{"formula": "orthorhombic Mg₂SnGeN₄(110) surface", "sg": "Pmn2₁, no. 31", "case": "top layer SnN, then Mg", "xc": "DFT-r2SCAN", "filled surface states above valence top [eV]": 0.51, "empty surface states below conduction bottom [eV]": 0.41, "tensile surface stress averaged over directions [N/m]": -0.2}
{"formula": "monoclinic SrGa₂Si₂O₈(102) surface", "sg": "P2₁/c, no. 14", "case": "top layer GaO₂, then Ga", "xc": "DFT-r2SCAN", "filled surface states above valence top [eV]": 0.84, "tensile surface stress averaged over directions [N/m]": 0.2}
{"formula": "triclinic FeVO₄·H₂O(001) surface", "sg": "P1̄, no. 2", "case": "top layer O, then O and FeH₂", "xc": "r2SCAN+U", "filled surface states above valence top [eV]": 0.11, "tensile surface stress averaged over directions [N/m]": 1.2}
{"formula": "monoclinic CsHSO₄ (cesium bisulfate)", "sg": "P2₁/c, no. 14", "case": "(010) surface, top layer a half layer of O, then O", "xc": "DFT-r2SCAN", "filled surface states above valence top [eV]": 0.39, "tensile surface stress averaged over directions [N/m]": 0.2}
{"formula": "monoclinic RbInS₂(110) surface", "sg": "C2/c, no. 15", "case": "top layer 2 S, then In", "xc": "r2SCAN+rVV10", "filled surface states above valence top [eV]": 0.79, "tensile surface stress averaged over directions [N/m]": -0.2}
{"formula": "rhombohedral ZnTi(SO₄)₃(112̄0) surface", "sg": "R3c, no. 161", "case": "top layer 3 O, then O, S and S₂O₃", "xc": "DFT-r2SCAN", "filled surface states above valence top [eV]": 1.57, "tensile surface stress averaged over directions [N/m]": 0.7}
{"formula": "Y3In5S12", "sg": "P21/m", "case": "(10-1) surface, ending in half a plane of Y over InS", "xc": "DFT-r2SCAN", "filled surface states above valence top [eV]": 0.30, "empty surface states below conduction bottom [eV]": 0.26, "tensile surface stress averaged over directions [N/m]": -0.3}
{"formula": "tetragonal Cs₄TlSbCl₁₂(101) surface", "sg": "I4₁/amd, no. 141", "case": "top layer a half layer of Cs₂Cl₂, then TlCl₄", "xc": "r2SCAN+rVV10", "filled surface states above valence top [eV]": 0.50, "tensile surface stress averaged over directions [N/m]": 0.1}
{"formula": "orthorhombic CaYCuSe₂S(010) surface", "sg": "Cmcm, no. 63", "case": "top layer Ca, then 2 Se", "xc": "DFT-r2SCAN", "filled surface states above valence top [eV]": 0.14, "tensile surface stress averaged over directions [N/m]": -0.9}
{"formula": "trigonal CaCo₂F₆(101̄1) surface", "sg": "P3̄1m, no. 162", "case": "top layer F, then F and Co", "xc": "r2SCAN+U", "filled surface states above valence top [eV]": 0.19, "tensile surface stress averaged over directions [N/m]": 0.7}
{"formula": "orthorhombic SrAlO(BO₃)", "sg": "Pccn, no. 56", "case": "(110) surface, top layer O, then O and Al", "xc": "DFT-r2SCAN", "filled surface states above valence top [eV]": 0.50, "tensile surface stress averaged over directions [N/m]": 0.3}
{"formula": "monoclinic Ca₂CoTeO₆(112̄) surface", "sg": "P2₁/c, no. 14", "case": "top layer 0.5 O (out of 2 O), then a half layer of CoTe, 1.5 O (out of 2 O) and O", "xc": "r2SCAN+U", "filled surface states above valence top [eV]": 0.45, "empty surface states below conduction bottom [eV]": 1.34, "tensile surface stress averaged over directions [N/m]": 0.9}
{"formula": "antarcticite (CaCl₂·6H₂O)", "case": "(101̄0) surface, top layer H, then ClH₂", "xc": "r2SCAN+rVV10", "filled surface states above valence top [eV]": 0.52, "tensile surface stress averaged over directions [N/m]": 0.5}
{"formula": "trigonal Sr₃Se₂S(101̄0) surface", "sg": "P3̄m1, no. 164", "case": "top layer Se (out of SrSe), then Sr (out of SrSe) and SrS", "xc": "r2SCAN+rVV10", "filled surface states above valence top [eV]": 1.46, "tensile surface stress averaged over directions [N/m]": -0.4}
{"formula": "BaC2O4", "sg": "P-1", "case": "(012) surface, ending in 2 O over O", "xc": "DFT-r2SCAN", "filled surface states above valence top [eV]": 0.32, "tensile surface stress averaged over directions [N/m]": 0.7}
{"formula": "monoclinic Y₃VO₅(OH)₃(121̄) surface", "sg": "P2₁/m, no. 11", "case": "top layer H (out of O₃H₂), then OH, O₃H (out of O₃H₂) and VO", "xc": "r2SCAN+U", "filled surface states above valence top [eV]": 0.13, "empty surface states below conduction bottom [eV]": 0.24, "tensile surface stress averaged over directions [N/m]": 1.9}
{"formula": "monoclinic C₂H₄LiO₅P(021) surface", "sg": "P2₁/c, no. 14", "case": "top layer H, then a half layer of H, LiO and 2 O", "xc": "r2SCAN+rVV10", "filled surface states above valence top [eV]": 0.33, "empty surface states below conduction bottom [eV]": 0.33, "tensile surface stress averaged over directions [N/m]": -0.2}
{"formula": "willemite-type zinc germanate(213̄1) surface", "case": "top layer Zn, then Zn and O", "xc": "DFT-r2SCAN", "filled surface states above valence top [eV]": 0.62, "tensile surface stress averaged over directions [N/m]": 0.2}
{"formula": "monoclinic La₂Zr₂O₇ (lanthanum zirconate)", "sg": "C2/m, no. 12", "case": "(111) surface, top layer O, then O and La", "xc": "DFT-r2SCAN", "filled surface states above valence top [eV]": 0.12, "empty surface states below conduction bottom [eV]": 0.17, "tensile surface stress averaged over directions [N/m]": 0.1}
{"formula": "orthorhombic ZnSO₄ (zinc sulphate)", "sg": "Cmcm, no. 63", "case": "(112) surface, top layer O, then O", "xc": "DFT-r2SCAN", "filled surface states above valence top [eV]": 0.28, "tensile surface stress averaged over directions [N/m]": 0.7}
{"formula": "monoclinic Ba₂Si₃O₈ (dibarium trisilicate)", "sg": "P2₁, no. 4", "case": "(001) surface, top layer O, then Ba", "xc": "DFT-r2SCAN", "filled surface states above valence top [eV]": 1.95, "empty surface states below conduction bottom [eV]": 1.47, "tensile surface stress averaged over directions [N/m]": -0.6}
{"formula": "orthorhombic Ca₂BiVO₆(130) surface", "sg": "Cmc2₁, no. 36", "case": "top layer CaO, then O", "xc": "DFT-r2SCAN", "filled surface states above valence top [eV]": 0.29, "tensile surface stress averaged over directions [N/m]": -0.3}
{"formula": "hexagonal BaZn₃ScGaO₇(101̄0) surface", "sg": "P6₃mc, no. 186", "case": "top layer 2 O, then BaZnScO", "xc": "DFT-r2SCAN", "filled surface states above valence top [eV]": 0.68, "empty surface states below conduction bottom [eV]": 0.43, "tensile surface stress averaged over directions [N/m]": -0.5}
{"formula": "rhombohedral Mg₃N₂ (magnesium nitride)", "sg": "R3̄c, no. 167", "case": "(101̄1) surface, top layer Mg, then N, Mg and N", "xc": "DFT-r2SCAN", "filled surface states above valence top [eV]": 0.10, "empty surface states below conduction bottom [eV]": 0.71, "tensile surface stress averaged over directions [N/m]": -0.7}